{"formula": "SiO2-covered Si(111)", "case": "Si atom (bonded to 3 Si at 2.37 to 2.38 Å; 0.0 Å from the defect's centre; 0.3 Å into the Si from the interface) at a Si dangling bond (backed by three Si, a centre of the Pb family) (charge -1; 0.3 Å into the Si from the interface) in a stack", "xc": "HSE06", "remark": "one small model of the interface", "IAO atomic charge of silicon in the electronic ground state [e]": -0.27}
{"formula": "HfO2/SiO2 on Si(001) (model 2)", "case": "Si atom (bonded to 1 H at 1.49 Å, 1 O at 1.64 Å and 2 Si at 2.33 Å; 0.5 Å into the Si from the Si/SiO2 interface at the channel's lower face) in a stack", "xc": "HSE06", "remark": "one small model of the interface", "IAO atomic charge of silicon in the electronic ground state [e]": 0.69}